DFT results

Within PET-MAD-S 1.6+D3(BJ) (machine-learned potential), a substitutional Cl impurity at the S site (Cl<sub>S</sub>) in HfSSe (No. 11) (1 in 8) is found to have an energy of substitution of -0.48 eV. A substitutional P impurity at the Se site (P<sub>Se</sub>) in Mg<sub>4</sub>SeTe<sub>3</sub> (No. 115) (1 in 4) was studied in PBEsol, where its energy of substitution equals 2.70 eV. Within PET-OMat-S (machine-learned potential), a substitutional Mg impurity at the Sc site (Mg<sub>Sc</sub>) in ScLa<sub>3</sub>Ge<sub>3</sub> (No. 187) (1 in 4) is found to have an energy of substitution of -0.11 eV. Zr substituting for Sn (site 2 of 3) in HfSn3O8 (Pmmm) (1 in 6) was studied in PBEsol, where its energy of substitution equals -4.91 eV. Within r2SCAN, a substitutional As impurity at the Sn site (As<sub>Sn</sub>) in SnSi<sub>3</sub> (No. 115) (1 in 8) (remark: doubtful: it includes the strain energy of another functional's geometry) is found to have an energy of substitution of 0.20 eV. Cl substituting for O (next to 1 Sn and 1 Zr) in Ba2ZrSnO6 (P4/mmm) (1 in 24) was studied in PBEsol, where its energy of substitution equals 4.30 eV. Within optB88-vdW, Zn substituting for Al (next to 4 Al, 5 Ta and 3 Ti) in TiTaAl2 (C2/m) (1 in 18) (remark: doubtful: it includes the strain energy of another functional's geometry) is found to have an energy of substitution of 0.56 eV. Within PBE, Al substituting for Si in Zn2SiGeAs4 (I-4) (1 in 4) is found to have an energy of substitution of -0.16 eV. A substitutional Si impurity at the P site (Si<sub>P</sub>) (site 1 of 2) in Ti<sub>2</sub>Pb<sub>2</sub>P<sub>3</sub>F<sub>3</sub> (No. 10) (1 in 9) was studied in optB88-vdW (remark: doubtful: it includes the strain energy of another functional's geometry), where its energy of substitution equals 1.35 eV. Within MACE-MPA-0 (machine-learned potential), a substitutional B impurity at the C site (B<sub>C</sub>) in Si<sub>2</sub>CGe (No. 186) (1 in 8) is found to have an energy of substitution of -0.40 eV. A substitutional Zr impurity at the Y site (Zr<sub>Y</sub>) in AuYGe (No. 36) (1 in 8) was studied in PET-OMat-S (machine-learned potential), where its energy of substitution equals 1.25 eV. Within SevenNet-l3i5 (machine-learned potential), a substitutional In impurity at the Al site (In<sub>Al</sub>) in fluorite-type Al<sub>2</sub>Pt (No. 225) (1 in 16) is found to have an energy of substitution of 0.67 eV.